First-principles data

With transition-state theory on r²SCAN+rVV10, we obtain for MoCl5 adsorbed on a full inhibitor layer of aniline (bound by aniline → C6H6N* + ½ H2; 1.9 per nm²) on clean (0001) surface of ruthenium (at a gas pressure of 10 Pa, in a 1.57 nm² simulation cell) (remark: not checked against measurements; the inhibitors move aside, over an unknown barrier; with estimated vibrations) a log10 θeq of the intact molecule at 400 °C, neglecting reactions of 0.0.
With ωB97M-V/SMD//B3LYP-D4, we obtain for the aqueous reaction H2O2 + InCl2(SbH2)(H2O) → H2O + InCl2(OSbH2)(H2O) (undissociated molecules at 1 mol/L in pure water, no explicit solvent) (remark: checked against only a few measurements) a G(products) − G(reactants) at 25 °C of -281.0 kJ mol⁻¹ and a change in electronic energy on reaction of -290.7 kJ mol⁻¹.
With scalar-relativistic r²SCAN, we obtain for an isolated system of one neutral potassium atom and one neutral krypton atom (sign convention: + for a positive Kr end, state: lowest found) a dipole moment at R = 2 Å of 0.72 D, a dipole moment at R = 2.2 Å of 1.46 D, a dipole moment at R = 2.4 Å of 1.95 D, a dipole moment at R = 2.6 Å of 2.20 D, a dipole moment at R = 2.8 Å of 2.26 D and a dipole moment at R = 3 Å of 2.19 D.
Calculations on an O atom (bonded to 1 In, 1 Ga and 2 Zn; 3.15 Å from the defect) at an O vacancy holding one H (charge -1; as H on metal; the missing O was bonded to 1 In, 1 Ga and 2 Zn; nearest metals Zn at 1.9 Å, Ga at 1.9 Å, Zn at 2.4 Å, In at 3.2 Å and Ga at 3.4 Å) in amorphous In-Ga-Zn oxide (In:Ga:Zn = 3:1:2) with r²SCAN (remark: not checked against measurements; a learned potential made the glass; it may ionize in a larger cell; metals trap two of the electrons, and in HSE06 such forms are almost never as stable as charge +1; without the cell's charged background, about 0.2 eV higher per unit of positive charge; with the core hole its sign may differ) yield an initial-state ΔBE(O 1s) vs. the O mean in the defect-free film of 0.53 eV and an initial-state chemical shift of the O 1s XPS binding energy from the same atom's defect-free value of 0.07 eV.
With harmonic transition-state theory on rev-vdW-DF2, we obtain for the reaction H2O* + Br* → HBr* + OH* on Mo(111) (remark: this method missed its lab check on barriers; the saddle is mainly another motion than the bond's breaking) a log10 k_fwd (s⁻¹ per site, unit coverages) at 200 °C of -2.8, a log10 k_fwd (s⁻¹ per site, unit coverages) at 300 °C of -0.3, a log10 k_fwd (s⁻¹ per site, unit coverages) at 400 °C of 1.6 and a log10 of the reverse rate constant in s⁻¹ at 300 °C, per site at unit coverages of 11.8.
Calculations on a free-standing (-101) slab of monoclinic (P21/c) HfO2 with 8 cation layers (with 1 adsorbed NH3 per face in a 35 Å² surface unit cell) with r²SCAN+rVV10 (remark: not checked against measurements; sensitive to the arrangement of H) yield a mean cation q_Bader (cation layer 1 from the higher-E_vac face) of 2.61 e, a mean cation q_Bader (cation layer 2 from the higher-E_vac face) of 2.65 e, a mean cation q_Bader (cation layer 3 from the higher-E_vac face) of 2.65 e, a mean cation q_Bader (cation layer 4 from the higher-E_vac face) of 2.65 e, a mean cation q_Bader (cation layer 5 from the higher-E_vac face) of 2.65 e and a mean cation q_Bader (cation layer 6 from the higher-E_vac face) of 2.65 e.
With transition-state theory with Eckart tunneling on PBE0-D3(BJ)//ωB97X-D3(BJ), we obtain for the gas-phase protolysis Rh(C2H4)2Cp + HCl → Rh(C2H4)2Cl + CpH (remark: the same calculation in ωB97M-V missed its lab check on rates; a lower saddle may exist) a log10 k_HPL at 100 °C (k in cm³/molecule/s) of -26.8, a log10 k_HPL at 200 °C (k in cm³/molecule/s) of -24.0, a log10 k_HPL at 300 °C (k in cm³/molecule/s) of -22.1 and a log10 k_HPL at 400 °C (k in cm³/molecule/s) of -20.8.
With rev-vdW-DF2, we obtain for the band of the symmetric Si-H stretch of SiH3 bonded to Si (2 modes per cell) at the reacting site after the step Si2H6(g) → SiH3* + SiH3* (at the two atoms of one dimer (bare Si and bare Si)) on otherwise H-covered Si0.25Ge0.75(001)-2×1 (2.5 nm² cell) (remark: the product may have lower forms) an intensity-weighted mean harmonic frequency of 2124 cm^-1.
Calculations on Pca2_1 HfO2 with 12.5 cat.% Al filling consecutive cation layers one by one along the a axis and compensating V_O on 3.12% of O sites (0 GPa, relaxed Hf28Al4O62 supercell, single domain, 1-axis on the long axis, 3-axis on the polarization vector as defined from cubic fluorite) with PBEsol (remark: not checked against measurements) yield a film piezoelectric modulus d33,f under substrate clamping, along c of -6.68 pm/V.
Calculations on the reaction Ge-H* + InMe3 → Ge-InMe2* + CH4 (ligand exchange on a hydrogen-ended surface) on H-covered Ge(100)-(2×1) at 1 ML (one H per dimer atom) (slab model with a 1.28 nm² lateral cell) with ωB97M-V//r²SCAN+rVV10 with a CCSD(T) cluster correction (remark: not checked against measurements) yield a forward reaction barrier from the adsorbed state of 1.11 eV, an ETS relative to separated reactants of 0.49 eV, a reverse barrier from the adsorbed products of 2.12 eV and an Ea,overall incl. desorption (largest energy increase from any state to a later one) of 1.11 eV.
Calculations on one Ti atom on free-standing pristine monolayer 1T-PtS2 with r²SCAN+rVV10 (remark: not checked against measurements; may not be converged; a trap on the path costs more to leave) yield a ΔE‡ for passage through the sheet, relative to the landing site of 0.47 eV.
With RPBE, we obtain for TiN [Fm-3m] (relaxed [111] tensile loading at a fixed hydrostatic pressure of 8 GPa, with the pressurized crystal as the stress and strain reference) a true tensile stress σ at ε = 1% of 4.26 GPa, a true tensile stress σ at ε = 2.5% of 10.5 GPa, a true tensile stress σ at ε = 5% of 20.6 GPa, a true tensile stress σ at ε = 7.5% of 30.4 GPa, a true tensile stress σ at ε = 10% of 39.8 GPa and a true tensile stress σ at ε = 12.5% of 48.8 GPa.
Calculations on an In atom (neighbours O at 2.08, 2.13, 2.17, 2.18, 2.25 and 2.36 Å; nearest metal Ga at 2.98 Å; 6.02 Å from the defect) at an O vacancy holding one H (charge 0; as H on metal; the missing O was bonded to 2 In and 1 Ga; nearest metals Ga at 1.6 Å, In at 2.2 Å, In at 2.7 Å, Ga at 3.1 Å and Ga at 3.4 Å) in amorphous In-Ga oxide (In:Ga = 1:2) with HSE06 on r²SCAN geometries (remark: not checked against measurements; a learned potential made the glass; this method's Ga and In couplings were 30 to 70% too small in two measured radicals; the isotropic part lacks core polarization; this form is never the stable one in HSE06) yield a ¹¹⁵In isotropic hyperfine coupling constant of 229 MHz, a principal hyperfine parameter Aii of ¹¹⁵In (smallest in magnitude) of 222 MHz, a second-strongest principal hyperfine coupling to the indium-115 nucleus of 223 MHz and an A_max(¹¹⁵In) (hyperfine principal value of largest magnitude) of 243 MHz.
Calculations on the gas-phase reaction Al(CH3)Cl2 → AlCl + CH3Cl with RPBE//PBE0-D3(BJ) (remark: the same calculation in ωB97M-V missed its lab check on main-group barriers) yield a ΔH‡ at 298 K for one step of 382.3 kJ mol⁻¹.
Calculations on HNMe2 adsorbed on hydroxylated β-Ga2O3(010), with 5.8 terminal OH and 5.8 bridging OH per nm² (coverage 0.73 per nm², intact) with RPBE-D3//r²SCAN+rVV10 (remark: not checked against measurements) yield an E_slab+ads − E_slab − E_ads,free of -1.10 eV.
With optB88-vdW//rev-vdW-DF2, we obtain for Al/Rh-terminated RhAl(110) with adsorbed AlH(CH3)2Cl (remark: the same calculation in rev-vdW-DF2 missed its lab check; a bond is so stretched that an adsorbate may be little more than its pieces; some starts fell apart, so it may be short-lived) a reaction energy to form it from solid aluminum and gaseous CH4, HCl and H2 of -2.06 eV.
Calculations on an O atom (bonded to 1 In and 3 Zn; 2.49 Å from the defect) at interstitial H (charge +1; as a hydroxyl; nearest metals Zn at 2.5 Å, In at 2.6 Å, In at 2.6 Å, Zn at 2.6 Å and Zn at 2.9 Å) in amorphous indium-zinc oxide (1:1 In:Zn) with r²SCAN (remark: not checked against measurements; a learned potential made the glass; includes a lasting rearrangement of the glass; without the cell's charged background, about 0.2 eV higher per unit of positive charge; with the core hole its sign may differ) yield an initial-state ΔBE(O 1s) vs. the O mean in the defect-free film of 0.02 eV and an initial-state chemical shift of the O 1s XPS binding energy from the same atom's defect-free value of -0.24 eV.
With r²SCAN+rVV10, we obtain for the etch step (*O)Si(CH3)3 + FNO(g) → (*O)SiF(CH3)2 + CH3(NO)(g) (FNO replacing CH3) on α-cristobalite SiO2(101) with 2.4 OSiMe3 and 2.4 OH per nm² (1.63 nm² cell) a difference in zero-point energy between the transition state and the adsorbed state (TS minus adsorbed) of 0.04 eV, a zero-point vibrational energy correction to the TS energy, with separated reactants as the zero of energy of 0.05 eV, a zero-point energy contribution to the adsorption energy prior to reaction of 0.02 eV and a change in zero-point energy from the separated reactants to the separated products of 0.04 eV.
Calculations on a Zn antisite on the In site (ZnIn) in InGaZnO4 [P2/m] (Ga and Zn ordered in rows, charge +1, spin 1, on the In site with 6 O at a mean 2.19 Å, about Cs symmetry, nucleus: O with 2 Zn at 2.06 to 2.09 Å and 2 In at 2.19 to 2.24 Å, with the most spin, mean of 2 alike) with HSE06 yield an oxygen-17 hyperfine interaction tensor eigenvalue closest to zero of 21.0 MHz, a ¹⁷O principal hyperfine coupling constant (middle by magnitude) of 22.6 MHz, a largest-magnitude principal value of the ¹⁷O hyperfine tensor of -86.9 MHz and an A_iso^core(¹⁷O) of 32.4 MHz.
Calculations on the reaction Zn(py)* + 2 Cl* → Zn vacancy + ZnCl2(py)(g) (py = pyridine) at a top Zn atom (originally bonded to 4 Cl) on δ-ZnCl2(100) (1.82 nm² cell) with HSE06-D3(BJ)//r²SCAN+rVV10 (remark: not checked against measurements) yield an energy to desorb the etch product of 2.33 eV.
With r²SCAN, we obtain for tetragonal (P42/nmc) Hf0.5Zr0.5O2 (clamped to the polar phase's (001) plane at -1% biaxial strain, in its own lowest orientation, one quasi-random Hf16Zr16O64 cell) (remark: the same calculation in r2SCAN+rVV10 missed its lab check) a relative energy (polar Pca2_1 film = 0) of 57.0 meV per formula unit.
Calculations on a H interstitial paired with Ga on the Al site (H_i–Ga_Al) in corundum (Al2O3) (charge +1, C1 symmetry, local vibrational mode: the highest of 3, mainly a stretch of O-H) with r²SCAN yield a proportion of the vibrational mode's kinetic energy localised on the hydrogen of the defect of 0.94, a fraction of the mode's kinetic energy on one O atom 0.99 Å from the defect H atom of 0.06 and an angle of the mode eigenvector to the crystallographic c axis at the defect's hydrogen atom of 40 deg.
With HSE06-D3(BJ)//r²SCAN+rVV10, we obtain for the reaction CH4(g) + H* → CH3* + H2(g) (exchange with a surface group; the two bonds swap partners) at a surface Si atom on H-covered (0001) surface of 4H-SiC (slab model with a 0.98 nm² lateral cell) (remark: not checked against measurements) a forward reaction barrier from the adsorbed state of 3.28 eV, an ETS relative to separated reactants of 3.16 eV, a reverse barrier from the adsorbed products of 3.05 eV and an Ea,overall incl. desorption (largest energy increase from any state to a later one) of 3.28 eV.
Calculations on C on the B site (CB) in c-BN (defects of charge +1 at 1 × 10²⁰ cm⁻³, no scattering by free electrons or holes) with r²SCAN + T-matrix and Boltzmann transport (remark: this method missed its lab check on dopants that give free carriers; the defect's scattering is probably a little low) yield a 300 K lattice thermal conductivity with phonon MFPs boundary-limited to 20 nm of 66.0 W/m·K, a 300 K lattice thermal conductivity with phonon MFPs boundary-limited to 100 nm of 206 W/m·K and a 300 K lattice thermal conductivity with phonon MFPs boundary-limited to 1000 nm of 499 W/m·K.